{"formula": "the gas-phase dissociation SiH(NsBu2)⁺ → SiH + NsBu2⁺ (rearranged)", "xc": "ωB97M-V//ωB97X-D3(BJ)", "remark": "not checked against measurements", "ΔE_diss(0 K) [eV]": 0.89}
{"formula": "Al₃Lu", "sg": "Pm-3m", "case": "Cl substitutional on Al", "xc": "r²SCAN + defect scattering theory", "remark": "not checked against measurements", "specific residual resistivity (dilute limit) [μΩ cm per at.%]": 24.0}
{"formula": "a C dangling bond (backed by three Si, a C adatom over a second-layer C) near the interface of nitrided SiO2 on the polar faces of 4H-SiC", "case": "0.5 Å into the amorphous SiO2 from interface 1, the Si face, (0001), of 4H-SiC against nitrided SiO2, total charge +1, reaction: C-H + H on an anion → bare C + H2", "xc": "DFT (r2SCAN)", "remark": "one path at one site in one model; the bonds that change differ from those named; an end point may not be fully relaxed; the path dips below its start; the reactants have a lower arrangement; the same calculation in HSE06 missed its lab check", "total-energy change from initial to final state [eV]": 0.08}
{"formula": "low-density amorphous InGaZnO₄ (5.53 g/cm³)", "case": "In atom (bonded to 4 O and 1 H; to 5 O without the defect; 2.18 Å from the defect) at an O vacancy holding one H (charge -1; as H on metal; the missing O was bonded to 3 In and 1 Zn; nearest metals In at 1.7 Å, Zn at 2.0 Å, In at 2.5 Å, In at 2.7 Å and In at 2.8 Å)", "xc": "DFT (r2SCAN)", "remark": "not checked against measurements; a learned potential made the glass; it may ionize in a larger cell; metals trap two of the electrons, and in HSE06 such forms are almost never as stable as charge +1; without the cell's charged background, about 0.2 eV higher per unit of positive charge; with the core hole its sign may differ", "initial-state In 1s core-level binding energy shift relative to the In average in the defect-free film [eV]": -0.13, "initial-state In 1s core-level binding energy shift relative to the same atom in the defect-free structure [eV]": -0.20}
{"formula": "thermal ALD of RuAl on Al-terminated RuAl(100) from Ru(acac)2(CO)2, then AlH3(N(CH3)3)", "case": "doses: 10 Pa for 2 s then 100 Pa for 10 s, with 5 s purges, acac: acetylacetonate", "xc": "a mean-field microkinetic model on rev-vdW-DF2 (worse than guessing on published processes)", "remark": "this model missed its lab check; the model has no sink for the precursor's carbon, so any that stays limits growth; some by-products' volatility is assumed; the cycles deposit an excess of the co-reactant's metal, with solid Al2O3 favoured; the co-reactant alone keeps depositing its own metal", "net Al deposition per ALD cycle at 200 °C [atoms/nm²]": 14, "net Ru deposition per ALD cycle at 200 °C [atoms/nm²]": 0.00, "net Al deposition per ALD cycle at 300 °C [atoms/nm²]": 2600, "net Ru deposition per ALD cycle at 300 °C [atoms/nm²]": 0.00}
{"formula": "bare α-Al2O3(0001)", "case": "surface Al atom (bonded to 5 O; 0.6 Å below the adsorbate-free surface's top heavy atom) beside reacted Ta(NMe2)5 (split into C8H24N4Ta (on Al and O) and C2H6N (on Al)), coverage 0.73 per nm²", "xc": "r²SCAN ΔSCF on r²SCAN+rVV10 geometries", "remark": "its lab check passed, but had no case like this; its calibration, in a metal, may not carry over; other products may be lower", "binding energy Eb of the aluminum 2p3/2 level with respect to the vacuum level of the surface without adsorbates (calibrated to one measured line) [eV]": 78.17}
{"formula": "gas-phase dissociation Ta(NtBu)(NEtMe)3 → Ta(NEtMe)3 + NtBu", "xc": "ωB97M-V//ωB97X-D3(BJ)", "remark": "not checked against measurements", "BDE(0 K) [eV]": 6.19}
{"formula": "a-Si₃N₄ (4.3 NH₂/nm², 4.3 NH/nm²) after the reaction N-H* + MoF₆ → N-MoF₅* + HF", "case": "reaction MoF5* + H2 → MoHF4* + HF, A = 1.16 nm², P = 10 Pa", "xc": "transition-state theory on HSE06-D3(BJ)//r²SCAN+rVV10", "remark": "not checked against measurements; its edge-sharing tetrahedra may be unusually reactive; one patch of a glass that a learned potential made; the precursor's own reaction is doubtful; the slab has a lower form", "EA (Arrhenius) for volatile product desorption at 250 °C [eV]": 0.58, "log10 k in s⁻¹ for the product desorption step at 250 °C": 10.1}